compound & space group & case & theory & result \\
\hline
intermetallic Co$_2$Al$_3$ & I4/mmm & Mn$_{\mathrm{Co}}$, 1 out of 10 & r²SCAN & cell length a 2.948 angstrom; c 14.28 angstrom; mean distance between the dopant and its 8 nearest neighbours 2.566 angstrom; change in average atomic volume 1.932 % \\
khatyrkite (Al$_2$Cu) & - & Mg$_{\mathrm{Cu}}$, 12.5% Mg-doped & r²SCAN & cell length a 6.063 angstrom; c 4.870 angstrom; mean distance between the dopant and its 10 nearest neighbours 2.657 angstrom; change in average atomic volume 3.645 % \\
titanium monoxide & P$\bar{6}$2m & Ce$_{\mathrm{Ti}}$ (6-fold site), 5.56% Ce-doped & r²SCAN & cell length a 5.036 angstrom; c 2.921 angstrom; mean distance between the dopant and its 6 nearest neighbours 2.284 angstrom; change in average atomic volume 4.236 % \\
HfCuGeSi & P4/nmm & - & r²SCAN & cell length a 3.725 angstrom; c 8.980 angstrom; ρ 9.134 g/cm3; ⟨d$_{NN}$⟩ 2.545 angstrom; closest atom–atom distance 2.393 angstrom \\